DFT results

Crystal, Space group, Theory, Remark, Result, experiment
ordered Mg₀.₈Zn₀.₂O, #87, G0W0 with the Bethe-Salpeter equation (from r²SCAN), "estimated for the indirect exciton, with the direct one at 6.52 eV", computed Eg^opt (G0W0+BSE) 5.86 eV, -
ZnMoO4, P2/c, G0W0 with the Bethe-Salpeter equation (from r²SCAN), -, computed Eg^opt (G0W0+BSE) 3.46 eV; lowest G₀W₀-BSE excitation energy at Q = 0 3.49 eV; computed exciton binding energy Eb accounted for in the optical band gap 0.42 eV, band gap = 3.22 eV (wolframite)
Rb2Sn3O7, Pnma, G0W0 with the Bethe-Salpeter equation (from r²SCAN), -, computed Eg^opt (G0W0+BSE) 3.60 eV; lowest G₀W₀-BSE excitation energy at Q = 0 3.60 eV; computed exciton binding energy Eb accounted for in the optical band gap 0.45 eV, -
La2ZnO4, Cmce, G0W0 with the Bethe-Salpeter equation (from r²SCAN), -, computed Eg^opt (G0W0+BSE) 3.76 eV; lowest G₀W₀-BSE excitation energy at Q = 0 3.76 eV; computed exciton binding energy Eb accounted for in the optical band gap 0.31 eV, -